At the r2SCAN level, a Ga atom (neighbours O at 1.83, 1.85 and 1.94 Å; H at 1.59 Å; nearest metal Ga at 3.02 Å; 1.59 Å from the defect) at an O vacancy holding one H (charge +1; as H on metal; the missing O was bonded to 2 Ga and 1 Zn; nearest metals Ga at 1.8 Å, Zn at 2.0 Å, Ga at 2.7 Å, Zn at 3.1 Å and Zn at 3.6 Å) in low-density amorphous structure of InGaZnO4 at 5.24 grams per cubic centimetre (remark: not checked against measurements; a learned potential made the glass; without the cell's charged background, about 0.2 eV higher per unit of positive charge; with the core hole its sign may differ) shows an initial-state Ga 1s binding-energy shift (relative to its element's mean in the defect-free film) of 0.39 eV and an initial-state Ga 1s binding-energy shift (relative to the same atom without the defect) of 0.33 eV.